First-principles data

compound, symmetry, method, mean atomic volume [Å³ per atom]
MoNb2Sb3Te4, #121, r²SCAN+rVV10, 23